## InGaPAs (P3m1), at 2 GPa
GFN1-xTB (tight binding) results
lowest zone-center optical phonon frequency (negative if imaginary): 32.11 cm⁻¹

## LaBi3 (Pm-3m)
DFT-PBE results
density of states within about 0.2 eV of the Fermi energy: 0.585 states/eV per atom

## HfF2I2 (Cmmm), +0.8% uniaxial strain along [100]
PBE+D3(BJ) results
cell parameter a: 4.175 angstrom
cell parameter along the b axis: 18.02 angstrom
unit-cell edge length c: 4.137 angstrom
ρ_calc: 5.019 g/cc
mean nearest-neighbour distance: 2.337 angstrom
minimum first-shell distance around F: 2.068 angstrom

## GeSi5N8 (Pm)
DFT (LDA) results
volume: 11 Å3/atom

## ordered GeTe0.25Se0.75 (R3m), at 2 GPa
PET-OMAD-S (machine-learned potential) results
volume: 22 Å3/atom

## delta-tungsten mononitride, +3.6% uniaxial strain along [1-100]
DFT-PBEsol results
lowest zone-center optical phonon frequency (negative if imaginary): 442.3 cm⁻¹

## ordered MoS0.25Se1.75 (P3m1), -1.2% biaxial strain in the (0001) plane
DFT (r2SCAN) results
calculated direct band gap: 1.235 eV

## SiGe (Pm)
DFT-PBEsol results
volume: 21 Å3/atom